Computed values

ScAgPtO4 (Imma), neutral Ag vacancy, 28-atom cell, from the pure elements | HSE (remark: doubtful: it includes the strain energy of another functional's geometry) | defect formation energy 1.85 eV
HfPt2S3Se3 (P3m1) | r2SCAN+D3(BJ) | theoretical widest gap near the Fermi level 0.554 eV | theoretical gap between filled and empty levels 0.554 eV